SrCmAtO6 [P-31c] | DFT (r2SCAN) | conduction-band density-of-states effective mass 0.79 m_0 | effective density of states in the conduction band at 300 K 1.8e+19 cm^-3 | energy distance to the next-lowest conduction band with the same spin orientation 0.24 eV | hole eff. mass 12 m_0 | valence-band density-of-states effective mass 14 m_0 | VB effective density of states at 300 K 1.4e+21 cm^-3